Simulation summary

K3NbO2S2 [Fmm2] was studied in HSEsol, where its calculated smallest direct gap equals 4.54 eV, its calculated density equals 2.40 g/cc and its ΔE vs. competing phases equals 20 meV/atom.
Within r2SCAN+rVV10, NaAlS₂ [No. 122] is found to have a total magnetic moment per atom of 0.00 μB/atom.
Cs2SrSnI6 [Fm-3m] was studied in r2SCAN+rVV10, where its total magnetic moment per atom equals 0.00 μB/atom.
Within r2SCAN+rVV10, K₃Au₄Te₄ [No. 187] (without spin polarization) is found to have a compression modulus of 32 GPa.
Within r2SCAN, FeNiB2 [Pmmn] is found to have a total magnetic moment per atom of 0.46 μB/atom.
Within r2SCAN, Ta₄W₅Sn [No. 166] is found to have a G of 101 GPa and a Young's modulus of 266 GPa.
Within r2SCAN, SmRh6InB2 [Fm-3m] (remark: 4f moments left out; the magnetic order is undecided) is found to have a total magnetic moment per atom of 0.10 μB/atom.
Lu₂FeGa₈ [No. 123] was studied in r2SCAN, where its current spin polarization along the optimal direction equals 0.0 %, its maximum altermagnetic spin splitting equals 0.00 eV and its average AM spin splitting equals 0.000 eV.
As measured, CaMn2O4 (Pbcm) has an ordered moment of 3.6 μB (orthorhombic, for Mn, 4.2 K). Within r2SCAN+U, CaMn₂O₄ [No. 57] is found to have a largest atomic magnetic moment of 3.30 μB, a saturation magnetisation μ_0M_s of 0.00 T and an energy advantage of parallel spin alignment over the best alternative arrangement of -33 meV per magnetic atom.
Within r2SCAN, CaTi(BO₃)₂ [No. 148] is found to have a formation enthalpy of -3.04 eV atom⁻¹.
Li₆OI₄ [No. 229] was studied in r2SCAN+rVV10, where its total magnetic moment per atom equals 0.00 μB/atom.
Within r2SCAN, Y₂Pt₂Sn [No. 127] is found to have a total magnetic moment per atom of 0.00 μB/atom.
CsVI₃ [No. 194] was studied in PBE, where its calculated density equals 4.59 g/cc, its ΔE vs. competing phases equals -20 meV/atom and its E_coh equals 2.95 eV atom⁻¹.
Within r2SCAN+rVV10, Cd₃GaSb₃ [No. 14] is found to have a volume per atom of 29.0 Å³/atom.
LaPtSb [F-43m] (no spin) was studied in r2SCAN, where its calculated density equals 9.46 g/cc and its E_coh equals 5.35 eV atom⁻¹.
orthorhombic BiNbO₄ was studied in r2SCAN+rVV10, where its total magnetic moment per atom equals 0.00 μB/atom.
In experiments on KO2 (I4/mmm), the density is 2.14 g/cm³ (calculated from lattice constants, X-ray). KO₂ [No. 15] was studied in r2SCAN, where its calculated density equals 2.05 g/cc, its ΔE vs. competing phases equals 56 meV/atom and its E_coh equals 3.07 eV atom⁻¹.
Within r2SCAN, La₂Fe₃Co₃Ge₂ [No. 115] is found to have a largest atomic magnetic moment of 2.87 μB, a saturation magnetisation μ_0M_s of 0.80 T, a magnitude of the spin polarization at the Fermi level of 43 % and an energy advantage of parallel spin alignment over the best alternative arrangement of 19.2 meV per magnetic atom.
Li₃AgI₄ [No. 31] was studied in PBE, where its calculated E_gap equals 3.26 eV.
Within r2SCAN+rVV10, Cs2SBr6 [Fm-3m] is found to have a calculated density of 4.36 g/cc, a ΔE vs. competing phases of -9 meV/atom and an E_coh of 2.49 eV atom⁻¹.
LiMnO3 [C2/m] was studied in HSE06, where its total magnetic moment per atom equals 0.00 μB/atom.
double perovskite BaYMn₂O₆ [No. 12] was studied in r2SCAN, where its formation enthalpy equals -2.77 eV atom⁻¹.
FeVO(PO₄) [No. 2] was studied in r2SCAN+U, where its calculated density equals 3.98 g/cc.
In experiments on RbGeBr3 (perovskite), the band gap is 2.74 eV. cubic RbGeBr3 [Pm-3m] was studied in HSE06, where its calculated E_gap equals 0.87 eV.
Within r2SCAN, ordered Rb₀.₅K₀.₅MnN [No. 99] is found to have a total magnetic moment per atom of 0.00 μB/atom.
Within HSE06, TlSbF6 [R-3m] is found to have a total magnetic moment per atom of 0.00 μB/atom.
In the lab, TlAgSe (phase not stated) shows a formation enthalpy of -74.3 kJ/mol (298 K, EMF). Within PBE, TlAgSe [No. 189] is found to have a formation enthalpy of -0.17 eV atom⁻¹.
IrBi₂ [No. 162] was studied in r2SCAN, where its G equals 26 GPa and its Young's modulus equals 72 GPa.
Li₂Ca₃V₂F₁₂ [No. 12] was studied in r2SCAN+U, where its calculated density equals 3.00 g/cc and its ΔE vs. competing phases equals 80 meV/atom.
Li2PtS2 [Immm] was studied in r2SCAN+D4, where its total magnetic moment per atom equals 0.00 μB/atom.
ScIrGe [Pnma] was studied in PBE, where its calculated E_gap equals 0.00 eV.
Within r2SCAN+rVV10, Ca4OF6 [P63mc] is found to have a volume per atom of 13.7 Å³/atom.